r2SCAN predicts that Mg8Ir2Sn in Immm has an Im ε_inter at ħω = 3 eV of 12 and an Im ε_inter at ħω = 5 eV of 5.8. r2SCAN predicts that Ba2Ir3AuSn4 in P-4m2 has an Im ε_inter at ħω = 0.5 eV of 72, an Im ε_inter at ħω = 0.75 eV of 53, an Im ε_inter at ħω = 1 eV of 33, an Im ε_inter at ħω = 1.25 eV of 23, an Im ε_inter at ħω = 1.5 eV of 19 and an Im ε_inter at ħω = 2 eV of 14. r2SCAN predicts that Au6In5 in Cmmm has an Im ε_inter at ħω = 0.5 eV of 149, an Im ε_inter at ħω = 0.75 eV of 86, an Im ε_inter at ħω = 1 eV of 68, an Im ε_inter at ħω = 1.25 eV of 44, an Im ε_inter at ħω = 1.5 eV of 31 and an Im ε_inter at ħω = 2 eV of 14. r2SCAN predicts that La3Rh2Pd2Ge4 in Immm has an Im ε_inter at ħω = 0.5 eV of 41, an Im ε_inter at ħω = 0.75 eV of 39, an Im ε_inter at ħω = 1 eV of 37, an Im ε_inter at ħω = 1.25 eV of 21, an Im ε_inter at ħω = 1.5 eV of 16 and an Im ε_inter at ħω = 2 eV of 11.